coincidence interface of Ru(0001) with N-terminated TiN(111), lattices matched 16:13 by surface cells, in-plane rotation 13.9°, TiN lattice strained to fit by 0.3% and 0.3% by r2SCAN (remark: this method missed its lab check; an idealized interface) -> interfacial work of adhesion 2.63 J m-2
C11b MoSi2(110) / 4 atomic planes of bcc Mo(110) / C11b MoSi2(110) junction, written from the bottom layer up, lattice-matched with 4:10:4 surface cells, strains up to 0.9%, close-packed rows misoriented by 4° at the lower interface and 4° at the upper by PBEsol (remark: the same calculation in r2SCAN missed its lab check; an idealized interface) -> work of adhesion (W_adh) of the upper MoSi2 to the Mo interlayer 4.59 J m-2